Simulation summary

SrHg2Ga2 (space group P4/nmm) (+2% biaxial strain in the (110) plane, other dimensions held) was studied in DFT (PBEsol), where its strain energy equals 6.777 meV per atom and its half-trace of the in-plane stress tensor (compression negative) equals 2.339 GPa.
Within MACE-MPA-0+D3(BJ) (machine-learned potential), CH4N2Se (space group P-421m) (+1% biaxial strain in the (001) plane) is found to have a strain energy of 0.210 meV per atom and a half-trace of the in-plane stress tensor (compression negative) of 0.239 GPa.
Within PET-MAD-S 1.6 (machine-learned potential), Pb3SSe2 (space group P-3m1) (+1.5% biaxial strain in the (0001) plane, other dimensions held) is found to have a strain energy of 4.286 meV per atom and a half-trace of the in-plane stress tensor (compression negative) of 1.552 GPa.
GdCuSi (space group P63/mmc, no. 194) (-4.5% equibiaxial strain in (10-10)) was studied in MACE-MPA-0 (machine-learned potential), where its strain energy equals 39.90 meV per atom and its half-trace of the in-plane stress tensor (compression negative) equals -7.885 GPa.
HfCl4 (space group P2/c) (+2% biaxial strain in the (001) plane) was studied in PET-MAD-S 1.6+D3(BJ) (machine-learned potential), where its strain energy equals 1.229 meV per atom and its half-trace of the in-plane stress tensor (compression negative) equals 0.329 GPa.
Within BLYP, Fe5Si (space group P-62m, no. 189) (+0.5% equibiaxial strain in (0001)) (remark: doubtful) is found to have a strain energy of 0.650 meV per atom and a half-trace of the in-plane stress tensor (compression negative) of 1.263 GPa.
Within rigid-ion Morse (force field), kyanite (Al2SiO5) (-2.4% [100] uniaxial strain) is found to have a strain energy of 5.362 meV per atom and a uniaxial stress (+ tensile, − compressive) of -8.053 GPa.
TaNO (space group C2/m, no. 12) (-1.6% equibiaxial strain in (100)) was studied in MACE-MPA-0 (machine-learned potential), where its strain energy equals 6.896 meV per atom and its half-trace of the in-plane stress tensor (compression negative) equals -4.957 GPa.
Within DFT (r2SCAN), NiPt3Si8 (space group Pm-3m, no. 221) (+2.4% equibiaxial strain in (110)) (remark: doubtful) is found to have a strain energy of 8.379 meV per atom.
hexagonal GaP ([1-100]–[0001] shear strain: +1.5%) was studied in PET-OMAD-S (machine-learned potential), where its strain energy equals 0.576 meV per atom and its shear stress equals 0.585 GPa.
Cu4I3Cl (space group P-43m, no. 215) (-1.5% equibiaxial strain in (001)) was studied in PET-OMAD-S+D3(BJ) (machine-learned potential), where its strain energy equals 1.531 meV per atom and its half-trace of the in-plane stress tensor (compression negative) equals -0.673 GPa.
Ag4WO5 (space group I4/m, no. 87) (-2% equibiaxial strain in (001)) was studied in PET-OMat-S (machine-learned potential), where its strain energy equals 3.083 meV per atom and its half-trace of the in-plane stress tensor (compression negative) equals -1.769 GPa.
Within DFT (PBEsol), Pb4SbAsBr2 (space group I-4m2, no. 119) (+3% equibiaxial strain in (001)) is found to have a strain energy of 16.37 meV per atom and a half-trace of the in-plane stress tensor (compression negative) of 2.702 GPa.
HfTiO4 (space group P-421m) (+1.6% biaxial strain in the (001) plane, other dimensions held) was studied in PET-MAD-S 1.6 (machine-learned potential), where its strain energy equals 7.924 meV per atom and its half-trace of the in-plane stress tensor (compression negative) equals 6.618 GPa.
Within rVV10, C12H16CdN2S8 (space group C2/m) (+1.6% biaxial strain in the (010) plane) is found to have a strain energy of 0.663 meV per atom and a half-trace of the in-plane stress tensor (compression negative) of 0.442 GPa.
Within DFT (r2SCAN), pyrite-type PbO2 (space group Pa-3, no. 205) (-0.5% equibiaxial strain in (001)) is found to have a strain energy of 0.534 meV per atom and a half-trace of the in-plane stress tensor (compression negative) of -1.118 GPa.